Computed values

hybrid DFT (HSE06) run on Ge, H at an interstitial site, charge -1 (remark: from a small supercell, whose images affect the defect strongly) finished: on-site force constant of H (softest direction) = 2.1 eV/Å², on-site force constant of H (intermediate direction) = 2.1 eV/Å², on-site force constant of H (stiffest direction) = 7.5 eV/Å²
harmonic transition-state theory on r2SCAN+rVV10//rev-vdW-DF2 run on reaction Ru(dmbd)(CO)3* → Ru(CO)3* + dmbd* on Ru(10-15), dmbd: 2,3-dimethylbutadiene (remark: the same calculation in rev-vdW-DF2 missed its lab check on barriers; the path may rise further; it probably has a faster way to split; only an estimate, as no saddle converged) finished: log10 of the forward rate constant in s⁻¹ (200 °C) = 4.7, log10 of the forward rate constant in s⁻¹ (300 °C) = 6.3, log10 of the forward rate constant in s⁻¹ (400 °C) = 7.4, log10 of the backward rate constant in s⁻¹ (300 °C, per site at unit coverages) = -12.2, log10 of the reaction probability per collision from the gas (300 °C) = 0.0
DFT (r2SCAN) run on Pt (Fm-3m, cubic), O trapped at a vacancy (remark: not checked against measurements; run without spin, though r2SCAN would give the crystal moments) finished: log10 of the vacancies per host atom needed to trap half of the O (100 °C) = -14.1, log10 of the vacancies per host atom needed to trap half of the O (400 °C) = -8.2, log10 of the vacancies per host atom needed to trap half of the O (800 °C) = -5.4
r2SCAN ΔSCF on r2SCAN+rVV10 geometries run on bare TiN(100), surface Ti atom (bonded to 5 N, and to Cl of the adsorbate; level with the adsorbate-free surface's top heavy atom; one of 4 alike) beside intact adsorbed TaCl5, coverage 0.86 per nm² (remark: its lab check passed, but had no case like this; its calibration, in a metal, may not carry over) finished: core-level Ti 2p3/2 binding energy (from the Fermi level, calibrated to one measured line) = 454.93 eV
rev-vdW-DF2//r2SCAN+rVV10 run on hydroxylated bixbyite In2O3(111), with 3.4 bridging OH per nm², after adsorbing 4.5 HCl per nm², 1.78 nm² cell (remark: a rebuilt layer, which a real surface needn't reach) finished: shift of the vacuum level from the unmodified surface (against the potential deep in the slab) = 1.99 eV
DFT (r2SCAN) run on YAg2 (I4/mmm, tetragonal) finished: lattice constant a = 3.716 Å, lattice constant c = 9.226 Å; vs experimental value: a = 3.701, c = 9.201 Å (MoSi2 type)
PBEsol on r2SCAN+rVV10 geometries run on RP-structured Sr3Ti2O7, (001) film at 0% biaxial strain, space group I4/mmm, the ideal Ruddlesden-Popper cell's axes a ≤ b (remark: not checked against measurements) finished: mean Born effective charge of Sr along a = 2.44 e, mean Born effective charge of Sr along b = 2.44 e, mean Born effective charge of Sr along c = 2.68 e, mean Born effective charge of Ti along a = 7.08 e, mean Born effective charge of Ti along b = 7.08 e, mean Born effective charge of Ti along c = 5.84 e
r2SCAN+rVV10 run on organosilicate glass (SiCOH) with 25% of the bridging O atoms replaced by CH2 (Si32C16O48H32 supercell), reaction Si-O + HF → Si-F + H-O of one molecule with one Si-O bond, at one 1.63 Å bond picked as typical, with the attacked Si bonded to 4 O, and the leaving O to 2 Si at an angle of 128° to the bond (remark: not checked against measurements; the glass is a bond-switching model) finished: energy of the molecule beside the bond before it reacts (relative to the free gas and the empty glass) = -0.46 eV